trigonal PbSnS2 (space group P3m1) by r2SCAN+rVV10 → computed lowest direct bandgap 1.116 eV
MnFeCo2 (space group P4/mmm) by GGA-PBEsol → net magnetization 2.23 μB per atom
orthorhombic PdNiGe2 (space group Pmc2_1), ε_biax = -4.5% in the (001) plane by WC → D(E) averaged from about 0.2 eV below to about 0.2 eV above EF 0.283 states/eV per atom
MgPbO2, free-standing 2D crystal, biaxially strained in plane by -1.5% by GGA-PBEsol → mean nearest-neighbor separation 2.061 angstrom, thickness t measured between outermost atomic centres 1.597 angstrom, shortest bond length from O to its first coordination sphere 1.982 angstrom, maximum first-shell bond length around oxygen 1.982 angstrom